tetragonal TlWCl₆ (space group P4₂/mmc, no. 131) / a test of r2SCAN+U+rVV10's magnetic order (no splitting calculated) / mean altermagnetic spin-splitting energy calculated with the HSE06 hybrid functional: 0.000 eV
CuHgO2 (space group P21/c) / a test of r2SCAN's magnetic order (no splitting calculated) / mean altermagnetic spin-splitting energy calculated with the HSE06 hybrid functional: 0.000 eV